First-principles data

Within r2SCAN, Y$_2$AuO$_2$ (I4/mmm, tetragonal) is found to have an enthalpy of formation of -2.8 eV per atom.

HfTi$_3$Cu$_2$ (P4mm, tetragonal) was studied in r2SCAN, where its enthalpy of formation equals -0.1 eV per atom.

Within r2SCAN, Y$_2$CoCuGe$_4$ (Amm2, orthorhombic) is found to have an enthalpy of formation of -0.6 eV per atom.

Y$_6$Sb$_3$AsSe$_2$ (C2/m, monoclinic) was studied in r²SCAN+rVV10, where its enthalpy of formation equals -1.7 eV per atom.